Computed values

* orthorhombic In4NP2As (#25), neutral H interstitial defect, 32-atom supercell, referenced to the pure elements: DFT (r2SCAN) ΔEf 0.50 eV